{"formula": "TaPdGe2", "sg": "P4/nmm", "xc": "HSE", "C33 [GPa]": 249.7, "C44 [GPa]": 89.64, "VRH Poisson's ratio": 0.303, "longitudinal wave velocity of the polycrystalline aggregate [km/s]": 4.891, "transverse acoustic velocity v_T in polycrystalline form [km/s]": 2.601, "Debye temperature from elastic constants [K]": 343.7}
{"formula": "trigonal Ga5AlN6", "sg": "No. 156", "xc": "PET-OMAD-S (machine-learned potential)", "average volume per atom [Å^3/atom]": 11.2}
{"formula": "tetragonal Ti4GeSi", "sg": "No. 97", "xc": "GGA-PBEsol", "ρλ perpendicular to the c-axis [10⁻¹⁶ Ω m²]": 24.65, "ρ_0 × λ (∥ c) [10⁻¹⁶ Ω m²]": 12.23, "VRH Poisson's ratio": 0.214, "longitudinal wave velocity of the polycrystalline aggregate [km/s]": 7.317, "transverse acoustic velocity v_T in polycrystalline form [km/s]": 4.415, "Debye temperature from elastic constants [K]": 583.4}
{"formula": "trigonal HfTa3C2N2", "sg": "No. 156", "xc": "MACE-MPA-0 (machine-learned potential)", "formation energy [eV per atom]": -0.76}
{"formula": "monoclinic SrAgIn", "sg": "No. 12", "xc": "AM05", "calculated band gap [eV]": 0.00}
{"formula": "cubic RbBaHgBi", "sg": "No. 216", "xc": "PET-MAD-S 1.6 (machine-learned potential)", "average volume per atom [Å^3/atom]": 39.5}
{"formula": "trigonal In6N3PAs2", "sg": "No. 157", "case": "at 8 GPa", "xc": "r²SCAN", "lowest optical phonon frequency at Γ (imaginary shown as negative) [1/cm]": 42.24}
{"formula": "trigonal CsCdTlCl6", "sg": "No. 149", "xc": "r²SCAN+rVV10", "formation energy [eV per atom]": -1.44}